First-principles data

With DFT (r2SCAN), we obtain for V_Ge near the SiO2/Si0.5Ge0.5(001) interface with Si0.5Ge0.5 coherently strained to Si (6.4 Å into the Si0.5Ge0.5 from interface 1, at a site bonded to 2 Ge + 2 Si) (remark: one site in one model; one charge is only metastable; the defect moves or rebonds away from this site; the same calculation in HSE06 missed its lab check) an E_t − E_v (-3/-4), Si0.5Ge0.5 of 0.93 eV.